Computed values

Calculations on InGaZnO4 (R3m) with Se on 11.1% of the Ga sites (1.4×10²¹ cm⁻³) (crystal with Ga and Zn in separate layers, periodic array of neutral dopants, at the undoped r2SCAN lattice, site symmetry m, no spin-orbit coupling) with TASK on r2SCAN geometries (remark: not checked against measurements; another form is close in energy, and other methods may prefer it) yield a doping-induced shift of the lowest level of the split valence band edge (minority spin) of -0.175 eV, a spectral weight of the lowest-lying minority-spin level derived from the valence-band edge of 8 %, a shift due to doping of the second-lowest minority-spin level arising from the splitting of the valence band maximum (VBM) of -0.004 eV, a spectral weight of the second-lowest VBM-derived level (minority spin) of 74 %, a doping-induced shift of the third-lowest split valence-band-edge level in the minority-spin channel of 0.056 eV and a percentage spectral weight of the third-lowest split VBM level, minority spin of 11 %.
Calculations on OH adsorbed on Rh(111) precovered with 2.5 Me-amd per nm² (1.57 nm² cell, Me-amd: N,N'-dimethylacetamidinate) with optB88-vdW//rev-vdW-DF2 (remark: the same calculation in rev-vdW-DF2 missed its lab check on clean surfaces) yield an E<sub>f</sub> (vs. H<sub>2</sub>O(g), H<sub>2</sub>(g)) of -0.13 eV.
With HSE, we obtain for the S<sub>O</sub>–C<sub>O</sub> pair in monoclinic gallium oxide (charge +1, spin 1/2, on the O site with 3 Ga at a mean 1.91 Å and the O site with 3 Ga at a mean 1.91 Å, about C1 symmetry, nucleus: Ga with 5 O at 1.92 to 2.03 Å, 4.29 Å from the atom with the most spin) (remark: this charge is never the stable one; the isotropic part lacks core polarization) a gallium-69 hyperfine parameter along the principal axis of weakest coupling of 18.9 MHz, an intermediate-magnitude principal value of the ⁶⁹Ga hyperfine tensor of 19.0 MHz and a gallium-69 hyperfine parameter along the principal axis of strongest coupling of 28.8 MHz.
Calculations on the V<sub>Au</sub>–Mo<sub>Au</sub> pair in face-centered cubic gold (in the lowest form on its migration path) with r²SCAN yield a local moment of the impurity atom of 2.5 μB and a change in total magnetic moment due to the defect of 3.8 μB.
Calculations on an O atom (bonded to 3 In and 1 Zn at 2.04 to 2.26 Å) in amorphous multicomponent oxide with In, Ga and Zn cations in a mole ratio of 5:1:3 (defect-free, quenched sample 5) with r²SCAN (remark: such values missed their lab check; a learned potential made the glass) yield a ¹⁷O quadrupolar coupling constant C_Q of 1.61 MHz and a η (EFG) of 0.70.
With RPBE + transition-state theory with a kT/h prefactor, we obtain for a Si DB backed by three Si atoms near the Si(001)/HfSiO<sub>4</sub> interface (0.6 Å into the Si from interface 1, the upper (001) face of Si against HfSiO4, total charge 0, reaction: Si-H + HCl → Si-Cl + H2) (remark: one path at one site in one model; not checked against measurements) a log10 k<sub>f</sub> (k<sub>f</sub> in s⁻¹, ZPE-corrected) at 125 °C of 9.6, a log10 k<sub>f</sub> (k<sub>f</sub> in s⁻¹, ZPE-corrected) at 400 °C of 11.2, a log10 k_−1 (k_−1 in s⁻¹, reverse step, ZPE-corrected) at 125 °C of -1.9 and a log10 k_−1 (k_−1 in s⁻¹, reverse step, ZPE-corrected) at 400 °C of 4.4.
With HSE06 (relaxed in HSE06), we obtain for F on O's site in amorphous In-Ga-Zn oxide (In:Ga:Zn = 2:3:1) (at an O site originally bonded to Ga at 1.83 Å, In at 2.01 Å, In at 2.33 Å) (remark: a learned potential made the glass; not checked against measurements; one site in one model) a Fermi level, counted upwards from the conduction band minimum, at which the ion takes two electrons and parts into a neutral O vacancy and a distant ion (charge +1) of -0.20 eV.
Calculations on Si self-diffusion along the Σ3 (111)[1-10] symmetric tilt grain boundary in diamond-cubic Si (charge 0) with DD-PBE0 (remark: not checked against measurements; its electronic state is unsure) yield a Si vacancy formation energy of 3.83 eV and a formation energy of the Si self-interstitial atom (SIA) of 3.40 eV.
Calculations on B on Al's site next to Ga on Al's site in wurtzite AlN [P63mc] (charge 0, atom: N with 1 B at 1.67 Å, 2 Al at 1.93 Å and 1 Ga at 1.99 Å, 1.7 Å from the defect) with PBEsol ΔSCF on r2SCAN geometries (remark: such values missed their lab check) yield a N 1s XPS chemical shift relative to the defect-free host of 0.36 eV.
With r²SCAN, we obtain for the Rh<sub>i</sub> defect in wurtzite gallium nitride [P6<sub>3</sub>mc, hexagonal] (charge +3, atom: Rh with 6 N at 2.15 to 2.21 Å and 6 Ga at 2.32 to 2.76 Å, part of the defect) a ground-state partial charge on rhodium from Bader analysis of 0.74 e.
Calculations on the Sc<sub>Hf</sub>–S<sub>O</sub> pair in monoclinic hafnium oxide [P2<sub>1</sub>/c, monoclinic] (in its lowest form at each charge) with DD-r2SCAN (remark: not checked against measurements) yield a lowest eigenvalue of the elastic dipole tensor in charge state +3, with the Fermi level at the VBM (positive for lattice expansion) of 1.2 eV, an elastic dipole P<sub>mid</sub> (intermediate eigenvalue, positive for outward expansion of the crystal), charge +3, E<sub>F</sub> = VBM of 7.8 eV and a highest principal component of the elastic dipole tensor, P<sub>max</sub> (charge state +3, Fermi level at the valence band maximum, positive for expansion of the host) of 20.0 eV.
Calculations on gaseous SeCl(NCO) (name: chloro(isocyanato)selenium) with G0W0@ωB97X-D3(BJ)//ωB97X-D3(BJ) yield an E<sub>B</sub> of occupied level 1 (numbered from the HOMO, degenerate levels grouped) of 9.2 eV, an E<sub>B</sub> of occupied level 2 (numbered from the HOMO, degenerate levels grouped) of 12.1 eV, an E<sub>B</sub> of occupied level 3 (numbered from the HOMO, degenerate levels grouped) of 12.8 eV, an E<sub>B</sub> of occupied level 4 (numbered from the HOMO, degenerate levels grouped) of 13.5 eV, an E<sub>B</sub> of occupied level 5 (numbered from the HOMO, degenerate levels grouped) of 14.0 eV and an E<sub>B</sub> of occupied level 6 (numbered from the HOMO, degenerate levels grouped) of 16.5 eV.
Calculations on a Zn atom (bonded to 4 O; 2.48 Å from the defect) at an O vacancy holding two H (charge +2; as one H on metal and a hydroxyl; the missing O was bonded to 4 In; nearest metals In at 2.1 Å, In at 2.3 Å, In at 2.3 Å, In at 2.6 Å and Ga at 3.5 Å) in amorphous multicomponent oxide with In, Ga and Zn cations in a mole ratio of 3:1:2 with LAK on r2SCAN geometries (remark: such values missed their lab check; a learned potential made the glass) yield a ⁶⁷Zn C_Q of -21.2 MHz.
Calculations on a shorted capacitor of wurtzite Al0.67Sc0.33N (0001) between W(110) electrodes (8 cation planes thick, ordered alloy with zigzag chains of the rarer cation, bcc W strained to fit the film, abrupt single-domain model, with 2/3 N added for each outermost cation at its top interface, polarized toward the top interface, planes counted from the interface that the polarization points away from) with r2SCAN+rVV10 (remark: not checked against measurements) yield a polar cation–anion off-centring along the film normal in cation layer 1 of 0.56 angstrom, a polar cation–anion off-centring along the film normal in cation layer 2 of 0.53 angstrom, a polar cation–anion off-centring along the film normal in cation layer 3 of 0.53 angstrom, a polar cation–anion off-centring along the film normal in cation layer 4 of 0.54 angstrom, a polar cation–anion off-centring along the film normal in cation layer 5 of 0.53 angstrom and a polar cation–anion off-centring along the film normal in cation layer 6 of 0.53 angstrom.
Calculations on a single Ti adatom on clean InAs(110) with rev-vdW-DF2 (remark: the same calculation in r2SCAN+rVV10 missed its lab check on metal adatoms; the adatom is metastable, as it's lower once it enters or rearranges the surface; it lies within the top layers, so is no ordinary adatom; functionals disagree on its spin) yield an adsorption energy relative to the free atom (negative = bound) of -4.008 eV.
With r2SCAN ΔSCF, we obtain for a Ga atom (with a share of the trapped electrons; neighbours O at 1.88, 1.90 and 1.90 Å; nearest metal Ga at 2.39 Å; 1.27 Å from the defect) at an O vacancy with one H 3.7 Å away (charge -1; as H on metal; the missing O was bonded to 1 Ga and 3 Zn; the metals nearest to the vacant site are Ga at 1.3 Å, Ga at 1.7 Å, Zn at 2.3 Å, Zn at 3.3 Å and Zn at 3.4 Å) in amorphous multicomponent oxide with In, Ga and Zn cations in a mole ratio of 1:3:6 (remark: not checked against measurements; a learned potential made the glass; metals trap two of the electrons, and in HSE06 such forms are almost never as stable as charge +1; without the cell's charged background, about 0.2 eV higher per unit of positive charge) a gallium 2p core-level binding energy minus its mean value in the film without defects of -0.44 eV.
Calculations on the reaction C6H6* → cyclo[CCHCHCHCHCH]* + H* on Mo/Si-terminated tetragonal MoSi2(110) with rev-vdW-DF2 (remark: not checked against measurements) yield a ΔE<sub>rxn</sub> (species adsorbed separately) of 0.12 eV.
Calculations on an O atom (bonded to 2 In and 1 Ga; 2.15 Å from the defect) at an O vacancy holding one H (charge +1; as H on metal; the missing O was bonded to 2 In and 2 Ga; nearest metals Ga at 1.9 Å, In at 2.3 Å, Ga at 2.4 Å, In at 2.5 Å and Ga at 3.4 Å) in amorphous In-Ga oxide (In:Ga = 3:1) with HSE06 on r2SCAN geometries (remark: such values missed their lab check; a learned potential made the glass; the structure isn't a minimum in HSE06; includes a lasting rearrangement of the glass) yield a ¹⁷O quadrupolar coupling constant C_Q of 6.87 MHz.
With r2SCAN+rVV10, we obtain for the band of the torsion of OH bonded to Si (mixed with the skeletal bend at B bonded to three O; one mode per cell) at the reacting site after the step B-O-H* + Hf(NMe2)4 → B-O-Hf(NMe2)3* + HNMe2 (earlier: BCl3 binds at O-H and loses Cl as HCl, then H2O replaces the grafted group's Cl with OH, releasing HCl (twice)) on α-cristobalite SiO<sub>2</sub>(101) with a single-silanol density of 4.9 nm⁻² (1.6 nm² cell) (remark: not checked against measurements; the product may have lower forms; less sure, as it couples to atoms that were held) an infrared intensity I<sub>⊥</sub> (per cell, field perpendicular to the surface plane) of 16 km/mol.
With PBEsol ΔSCF on HSE06 geometries, we obtain for an O atom (bonded to 3 Al at 1.77 to 2.09 Å; 0.4 Å into the amorphous Al2O3 from the interface) in a stack of a-Al<sub>2</sub>O<sub>3</sub>/a-In<sub>3</sub>GaZn<sub>2</sub>O<sub>8</sub> stack (remark: atoms' shifts narrowly missed their lab check; one small model of the interface) an O 1s core-level shift with respect to the mean binding energy in the a-Al<sub>2</sub>O<sub>3</sub> interior of -0.07 eV, an O 1s binding energy shift without final-state screening, measured from the average line inside the amorphous Al<sub>2</sub>O<sub>3</sub> of 0.25 eV and a core-hole screening contribution to the O 1s shift with respect to the average line in the interior of the amorphous Al<sub>2</sub>O<sub>3</sub> of -0.32 eV.
With ωB97X-D3(BJ), we obtain for the gas-phase protolysis Ru(CH2CHCH2)2(cod) + CH3OH → Ru(CH2CHCH2)(CH3O)(cod) + CH3CHCH2 (cod: 1,5-cyclooctadiene) a ΔS of reaction at 1 bar and 298 K of 27.4 J/(mol K) and a zero-point energy correction to the reaction enthalpy of -9.0 kJ/mol.
With HSE06 ΔSCF on r2SCAN+rVV10 geometries, we obtain for a surface O atom (bonded to 2 Ti, and to Hf of the adsorbate; 1.4 Å below the adsorbate-free surface's top heavy atom; one of 2 alike) beside intact adsorbed HfF4 on hydroxylated anatase TiO<sub>2</sub>(001) at a terminal OH coverage of 4.7 nm⁻² (coverage 0.78 per nm²) (remark: its lab check passed, but had no case like this; the real surface's full reconstruction is left out) an O 1s core ionization energy (relative to the vacuum level of the surface with no adsorbate, calibrated using one experimental peak) of 535.59 eV and an O 1s relative binding energy (substrate line set to zero) of -0.16 eV.
With r²SCAN, we obtain for monoclinic P21/c HfO<sub>2</sub> co-doped with La (6.25%) and Ta (6.25%) on the cation sublattice (clamped to the polar phase's (001) plane at +2% biaxial strain, in its own lowest orientation, one quasi-random Hf28La2Ta2O64 cell) (remark: not checked against measurements) an energy above the polar Pca2_1 film of -72.9 meV per formula unit.
With PBE0-D3(BJ)/SMD//B3LYP-D4 with no outer waters, we obtain for the aqueous conversion of [Hf(C6H5O3)(OH)3(H2O)] (distorted octahedral, singlet, ligand bound by 1 carbonyl O and 1 phenolic O) to [Hf(C6H5O3)(OH)3] (trigonal bipyramidal, singlet, ligand bound by 1 carbonyl O and 1 phenolic O) (balanced by liquid water; ligand, in any protonation state: maltolate) (remark: not checked against measurements) a standard Gibbs energy difference (products − reactants) at 25 °C of 10.4 kJ/mol.
With transition-state theory with Eckart tunneling on ωB97M-V//ωB97X-D3(BJ), we obtain for the Sn(N(CH<sub>3</sub>)<sub>2</sub>)3(SiH<sub>3</sub>) + SiH<sub>3</sub>N(CH<sub>3</sub>)<sub>2</sub> product channel of the gas-phase Sn(N(CH<sub>3</sub>)<sub>2</sub>)4 + Si<sub>2</sub>H<sub>6</sub> reaction (remark: not checked against measurements) a log10 of the ratio of reaction rate to collision rate at 100 °C in the high-pressure limit of -18.1, a log10 of the ratio of reaction rate to collision rate at 200 °C in the high-pressure limit of -15.6, a log10 of the ratio of reaction rate to collision rate at 300 °C in the high-pressure limit of -14.0 and a log10 of the ratio of reaction rate to collision rate at 400 °C in the high-pressure limit of -12.8.
With r2SCAN+rVV10, we obtain for a slab model of the monoclinic Hf<sub>0.5</sub>Zr<sub>0.5</sub>O<sub>2</sub> (-111) surface (P21/c, free-standing, 6 cation layers) (Hf and Zr in alternate planes, with 2 H2O taken up on each face, doped with 1 Sr for Hf and 1 O vacancy per 44 Å² cell, dopants in the second cation layer at the face with the higher vacuum level before doping) (remark: not checked against measurements; sensitive to the arrangement of H; the k-mesh can miss a band edge) an IE at the face with the higher vacuum level in the undoped film of 5.99 eV, a surface ionization energy, face with the lower undoped-film vacuum level of 6.59 eV, an E<sub>A</sub> at the face with the higher vacuum level prior to doping of 2.04 eV, an EA, face with the lower undoped vacuum level of 2.64 eV and a theoretical energy band gap (counting any surface states) of 4.0 eV.
Calculations on the N<sub>i</sub> defect in ordered Hf<sub>0.5</sub>Zr<sub>0.5</sub>O<sub>2</sub> [Pc, monoclinic] (net spin 1 μB at charge +2 and 0 μB at charge +1, in a metastable form at charge +1) with HSE (remark: such values missed their lab check) yield an E<sub>rel</sub> (q = +2, from the q = +1 geometry) of 1.47 eV, a Huang–Rhys factor S for relaxation in charge state +2 from the geometry of charge state +1 of 38, a ħω_eff, charge state q = +2, along the +2/+1 configuration coordinate of 35 meV, an E<sub>rel</sub> (q = +1, from the q = +2 geometry) of 1.77 eV, a Huang–Rhys factor S for relaxation in charge state +1 from the geometry of charge state +2 of 35 and a ħω_eff, charge state q = +1, along the +2/+1 configuration coordinate of 47 meV.
With r2SCAN ΔSCF, we obtain for the H<sub>i</sub>–Be<sub>Al</sub> pair in zinc-blende aluminum arsenide [F-43m, cubic] (charge 0, atom: Be with 3 As at 2.23 Å, part of the defect) (remark: such values missed their lab check, which had only other elements; one k-point can split like atoms by about 0.3 eV; less sure, as charge may have moved towards the hole) a Be 1s BE shift referenced to the beryllium-on-aluminum defect with charge -1 of 0.78 eV.
Calculations on a Ga atom (neighbours O at 1.86, 1.90, 1.92, 1.97 and 2.19 Å; nearest metal Ga at 2.75 Å; 4.51 Å from the defect) at an O vacancy holding one H (charge 0; as H on metal; the missing O was bonded to 2 Ga and 1 Zn; nearest metals Ga at 1.7 Å, Ga at 1.8 Å, Zn at 2.0 Å, Zn at 3.8 Å and In at 3.8 Å) in InGaZnO<sub>4</sub> (amorphous) with LAK on r2SCAN geometries (remark: not checked against measurements; a learned potential made the glass; it may ionize in a larger cell; the isotropic part lacks core polarization; this form is never the stable one in HSE06) yield an A<sub>iso</sub>(⁶⁹Ga) of 37.8 MHz, a principal hyperfine parameter A<sub>ii</sub>(⁶⁹Ga), smallest by absolute value of 35.9 MHz, a ⁶⁹Ga hyperfine principal value (intermediate in magnitude) of 36.2 MHz and a ⁶⁹Ga HFC tensor principal value of greatest magnitude of 41.2 MHz.
Calculations on interstitial O paired with Mn substituting for Al in cubic RuAl (ruthenium aluminide) [Pm-3m, cubic] (CsCl type structure, 108-site supercell, 1.95 Å apart, sharing no host neighbours, O beside 1 Al) with r²SCAN yield a magnetic moment on the Mn atom of 3.09 μB and a magnetic moment on the O atom of 0.03 μB.
Calculations on CH<sub>2</sub>CNCCH<sub>2</sub>* dissociation to CH<sub>2</sub>CNCCH* + H* on the CoSi<sub>2</sub>(110) surface exposing both Co and Si with rev-vdW-DF2 (remark: this method missed its lab check) yield a transition-state energy relative to the adsorbed reactant of 0.89 eV.
With r2SCAN+rVV10, we obtain for a 5-atom niobium nucleus on the clean ZrN(100) surface (lowest form found, unreacted with the surface) (remark: this method missed its lab check; the program warned about an electronic state) a binding energy of one atom to the rest of the adsorbed cluster, relative to an isolated adatom (positive if bound) of 1.25 eV.